DFT results

Calculations on tetragonal Sc2Ni11AuIn2 (I4/mmm, no. 139) with PET-OMat-S (machine-learned potential) yield a min. optical phonon freq. at Γ (imag. as negative) of 79.04 cm-1.

With r2SCAN+SOC, we obtain for orthorhombic Nb2WIrO8 (Imm2, no. 44) a calculated VBM–CBM gap of 0.00 eV.

Calculations on tetragonal Fe2TeS6 (P42/mnm, no. 136) (10 GPa) with r2SCAN meta-GGA yield an electronic DOS in a window of about ±0.4 eV centered on the Fermi energy of 0.452 states/eV per atom, a spin polarisation of the electronic states near the Fermi level of -27.37 % and a maximum atom-resolved spin moment of 1.600 Bohr magnetons.

Calculations on hexagonal TiMo2TaS8 (P-6m2, no. 187) (+1.6% uniaxial deformation along [1-100]) with rev-vdW-DF2 yield an electronic DOS in a window of about ±0.4 eV centered on the Fermi energy of 0.317 states/eV per atom, a strain energy per atom of 2.284 meV per atom and a uniaxial stress (tension positive) of 2.717 GPa.

With DFT (PBEsol), we obtain for Ni5PdIn9 (P31m) an electronic DOS in a window of about ±0.4 eV centered on the Fermi energy of 0.333 states/eV per atom, an arithmetic mean of the Voigt and Reuss shear moduli of 50.55 GPa, a Young's modulus (Voigt–Reuss–Hill average) of 131.6 GPa, an elastic stiffness constant C11 of 168.7 GPa, an elastic stiffness constant C12 of 90.08 GPa and an elastic stiffness constant C13 of 64.81 GPa.

With HSE06 hybrid DFT, we obtain for triclinic Tl2GeSe3 (P-1, no. 2) (remark: doubtful) a CBM effective mass of 0.42 m0.

With HSE06 hybrid DFT, we obtain for HfNbCoSi2 (C2/m) a calculated VBM–CBM gap of 0.00 eV.

Calculations on tetragonal CoRu2Ag (P4/mmm, no. 123) with BLYP+SOC yield an electronic DOS in a window of about ±0.2 eV centered on the Fermi energy of 1.306 states/eV per atom, a maximum atom-resolved spin moment of 0.680 Bohr magnetons and a maximum absolute local orbital moment of 0.024 Bohr magnetons.